1. H/Si(110) (H-capped everywhere but the reacting site), band of the Si-H stretch of SiH bonded to three Si (one mode per cell) at the reacting site after the step NH3(g) → NH2* + H* (at two bonded surface atoms (bare Si and bare Si)), cell covering 1.3 square nanometres: rev-vdW-DF2 (remark: not checked against measurements; the product may have lower forms) infrared intensity per cell for polarization perpendicular to the surface 8.8 km/mol